Simulation summary

- m-HfO2, Lu(Hf)–S(O) center, charge +1, on the O site with 3 Hf at 2.04 to 2.14 Å, atom: S with 1 O at 1.72 Å, 3 Hf at 2.51 to 2.67 Å and 1 Lu at 2.69 Å, part of the defect: r2SCAN ΔSCF (remark: such values missed their lab check, which had only other elements) core-level S 2p binding-energy shift (relative to S on O's site at charge 0) 2.86 eV, initial-state part of the S 2p shift (relative to S on O's site at charge 0) 2.80 eV, final-state (screening) part of the S 2p shift (relative to S on O's site at charge 0) 0.06 eV
- c-BN, S(N)–Si(B) center, charge 0, atom: S with 3 B at 1.78 to 1.79 Å and 1 Si at 2.12 Å, part of the defect: HSE06 ΔSCF on r2SCAN geometries (remark: such values missed their lab check, which had only other elements) core-level S 2p binding-energy shift (relative to S on N's site at charge +1) -1.29 eV
- zinc-blende ZnS, Cl(S)–H(i) center, charge 0, atom: S with 4 Zn at 2.31 to 2.33 Å, 2.9 Å from the defect: HSE06 ΔSCF on r2SCAN geometries (remark: such values missed their lab check, which had only other elements) core-level S 2p binding-energy shift (relative to the perfect crystal) -0.15 eV
- 4H-SiC, S(C)–Ti(Si) center, 4H polytype, charge +2, on the C site with 4 Si at 1.89 Å and the Si site with 4 C at 1.88 to 1.89 Å, atom: S with 3 Si at 2.19 Å and 1 Ti at 2.46 Å, part of the defect: PBEsol ΔSCF on r2SCAN geometries (remark: such values missed their lab check, which had only other elements) core-level S 2p binding-energy shift (relative to S on C's site at charge +2) -0.42 eV
- 3C-GaP, S(P)–H(i) center, charge 0, atom: S with 3 Ga at 2.37 Å, part of the defect: r2SCAN ΔSCF (remark: such values missed their lab check, which had only other elements; one k-point can split like atoms by about 0.3 eV) core-level S 2p binding-energy shift (relative to S on P's site at charge +1) -0.79 eV, initial-state part of the S 2p shift (relative to S on P's site at charge +1) -0.88 eV, final-state (screening) part of the S 2p shift (relative to S on P's site at charge +1) 0.09 eV